Simulation summary

With rVV10, we obtain for B substituting for Se in Ta2Se in P4/nmm (1 in 8) a DOS near E_F (about ±0.4 eV) of 0.486 states/eV per atom.